DFT results

r2SCAN meta-GGA gives Ti substituting for Co at the coincidence interface of Si-terminated CoSi2(111) with Ta-terminated WC-type TaN(0001) (one solute atom per 0.86 nm², matched at 7:12 surface cells, rotated by 10.9°, TaN strained by -2.2% and -2.2%) (remark: not checked against measurements; an idealized interface, with no sites tried inside the TaN) a segregation energy from its most stable form, off the lattice sites beside an empty Co site, in bulk CoSi2 (negative if bound) (most stable site) of -0.71 eV.
rev-vdW-DF2 predicts that Ru(C6H6)(tmm) adsorbed on Ru(0001) precovered with 7.5 NH per nm² (1.59 nm² cell, tmm: trimethylenemethane) (remark: this method missed its lab check on clean surfaces; the layer has a lower arrangement that the search missed) has a chemisorption or physisorption energy (negative if bound) of -0.89 eV and a shift in adsorption energy vs. the clean surface (positive if weaker) of 0.85 eV.
r2SCAN on HSE06 geometries predicts that the Be_Al-Zn_Al associate in aluminium nitride (AlN) (charge +1, spin 3/2, about Cs symmetry, nucleus: Be with 3 N at 1.69 to 1.77 Å, part of the defect, 2.56 Å from the atom with the most spin) (remark: a lower, rearranged state exists; a state with opposed spins is lower; the ground state is unsure) has a ⁹Be Fermi contact parameter of 1.64 MHz, a ⁹Be anisotropic hyperfine parameter b (A∥ = a + 2b) of 0.32 MHz, a quadrupole interaction constant eQV_zz/h for ⁹Be of 1.94 MHz and a local spin population from Voronoi analysis of 0.009 electrons.
ωB97M-V/SMD//B3LYP-D4 predicts that the oxidation of the Al–As bond in the AlAs cluster model Al(OH)2(H2O)-AsH2 by Br2 in aqueous solution (with 3 more explicit water molecules and 1 mol dm⁻³ etchant, oxidation in more than one step, not the most favourable route found) (remark: this method missed its lab check; rough, as a constrained structure stands in for a saddle; the metal has fewer neighbors than in many solids, so may react far more easily than its film; the metal may hold too few waters; ωB97M-V's barriers on metals are below measured ones) has an overall free-energy barrier ΔG‡ (25 °C, largest climb from the reactants or any earlier minimum) of 4.7 kJ/mol.